Formula  Symmetry  Method  Remark  net spin moment [μB per atom]  observed
hexagonal Ce3Ga3Ge2O10S3  P-62c, No. 190  PBE+D3  -  0.09  -
A15 Nb3Ge  Pm-3n, No. 223  revPBE+D3  -  0.00  -
barium hexaferrite (BaFe12O19)  -  RPBE  -  0.62  saturation moment per atom = 0.625 μB (M-type hexaferrite, magnetoplumbite)
γ-tungsten oxide (W18O49)  -  r2SCAN+D4  -  0.00  -
rock-salt EuSe  -  r2SCAN+rVV10  -  3.50  saturation moment per atom = 3.38 μB
skutterudite EuRu4Sb12  -  r2SCANh  -  0.41  saturation moment per atom = 0.429 μB (filled skutterudite, single crystal, printed per Eu)
CrCl2  Pnnm  r2SCANh  in its own antiferromagnetic order  0.00  -
tetragonal GdC2  I4/mmm, No. 139  r²SCAN  in its own antiferromagnetic order  0.00  -